{"compound": "Al₂MgRh₂", "space_group": "P4/mbm", "method": "r2SCAN", "volume [Å^3/atom]": 14.7}
{"compound": "BPd₅Sc", "space_group": "P4/mmm", "method": "r2SCAN", "mean Bader effective charge QB of Sc [e]": 1.65, "mean Bader effective charge QB of Pd [e]": -0.34, "mean Bader effective charge QB of B [e]": 0.07}
{"compound": "AuEuIn₄", "space_group": "Cmcm", "method": "r2SCAN", "elastic modulus c11 [GPa]": 93.5, "elastic modulus c12 [GPa]": 32.0, "elastic modulus c13 [GPa]": 50.7, "elastic modulus c22 [GPa]": 105, "elastic modulus c23 [GPa]": 32.4, "elastic modulus c33 [GPa]": 77.6}
{"compound": "AuPt₃Si₄Y₂", "space_group": "P4̄m2", "method": "r2SCAN", "Vzz at the Y nucleus [×10²¹ V/m²]": 2.22, "(Vxx − Vyy)/Vzz at the Y site": 0.43}
{"compound": "AgLa₃", "space_group": "Imm2", "method": "r2SCAN", "real permittivity ε′ at 633 nm": -14, "imaginary dielectric function ε2(633 nm)": 18}
{"compound": "Cu₃V₂F₁₂·12H₂O", "space_group": "P1̄", "method": "r2SCAN+U", "elastic modulus c24 [GPa]": -1.8, "elastic modulus c25 [GPa]": -1.2, "elastic modulus c26 [GPa]": -4.1, "elastic modulus c34 [GPa]": 4.7, "elastic modulus c35 [GPa]": 7.4, "elastic modulus c36 [GPa]": -5.3}
{"compound": "BiF₅Zn", "space_group": "P2₁/c", "method": "r2SCAN", "valence-band hole effective mass at an angle of 10° to a [mₑ]": 2.4, "effective mass of holes in the b direction [mₑ]": 4.4, "hole effective mass mh* at 10° from the (001) normal [mₑ]": 19}
{"compound": "CaZr(AsO4)2", "space_group": "C2/m", "method": "r2SCAN", "pressure derivative of the band gap [meV/GPa]": 9.9, "computed change in band gap per unit volumetric strain [eV]": -0.50, "computed V(∂Eg^dir/∂V) [eV]": -0.37, "bulk modulus [GPa]": 50.6}
{"compound": "CdCoF₆Fe", "space_group": "P4₂nm", "method": "r2SCAN+U", "cadmium 4d occupation number per atom": 9.9, "occupied Cd 4d band center relative to the valence band maximum [eV]": -7.69, "cobalt 3d occupation number per atom": 7.1, "occupied Co 3d band center relative to the valence band maximum [eV]": -3.42, "iron 3d occupation number per atom": 6.1, "occupied Fe 3d band center relative to the valence band maximum [eV]": -3.28}
{"compound": "C₂₀H₁₇N₃", "space_group": "P2₁", "method": "HSE06", "computed smallest direct gap [eV]": 2.28, "computed Eg (with SOC) [eV]": 2.27}
{"compound": "As₄Fe₃Mn", "space_group": "Pm", "method": "r2SCAN", "worst-axis ρ0λ [×10⁻¹⁶ Ω m²]": 69.0, "spin polarization of the current [%]": -67}
{"compound": "ScMgNiCu", "space_group": "F-43m", "method": "r2SCAN", "unscreened free-carrier plasma energy ħω_p [eV]": 6.01, "lowest plasmon energy ħω_pl [eV]": 13.27, "LSPR quality factor −ε′/ε″ (λ = 633 nm)": 0.57, "solar-weighted absorptance of an optically thick sample [%]": 33, "VLT (10 nm film) [%]": 42, "mean ε2 over 800–2500 nm (interband only, no Drude term)": 23}